Calculated properties

According to transition-state theory on rev-vdW-DF2//r²SCAN+rVV10, the reaction [C4H10O3P]H* + Ru(EtCp)(dmpd) → [C4H10O3P]Ru(EtCp)* + Hdmpd (Ru(EtCp)(dmpd) = (2,4-dimethylpentadienyl)(ethylcyclopentadienyl)ruthenium) at a full inhibitor layer of butylphosphonic acid (bound by BuPO3H2 → PC4H10O3* + ½ H2; 5.7 per nm²), less one molecule per cell, on bare Ru(0001) (1.57 nm² cell, gas at 10 Pa) (remark: not checked against measurements; from a constrained structure, not a true saddle; the reference layer relaxed to a lower form; with estimated vibrations) has a log10[k(250 °C)/s⁻¹] for the adsorbed precursor state reacting of -26.7.